When the C-C pair (C_{N}–C_{N}) in AlN (charge +3, spin 1/2, about Cs symmetry, nucleus: Al with 3 N at 1.81 to 2.19 Å, 2 C at 1.93 to 2.24 Å and 2 Al at 2.61 Å, 2.24 Å from the atom with the most spin) is calculated with DFT-HSE06 (remark: the isotropic part lacks core polarization), the ²⁷Al isotropic hyperfine coupling constant is 146 MHz and the axial part b of the aluminum-27 hyperfine interaction (A∥ = A_iso + 2b) is 15.0 MHz. We ran r2SCAN on HSE06 geometries on the H-Ca pair (Hᵢ–Ca_{Al}) in corundum (Al₂O₃) (charge +1, spin 1/2, about C1 symmetry, nucleus: Al with 6 O at 1.79 to 2.24 Å, 2.24 Å from the atom with the most spin) (remark: the isotropic part lacks core polarization) and found that its ²⁷Al isotropic hyperfine coupling constant is -17.0 MHz and its axial part b of the aluminum-27 hyperfine interaction (A∥ = A_iso + 2b) is 0.38 MHz.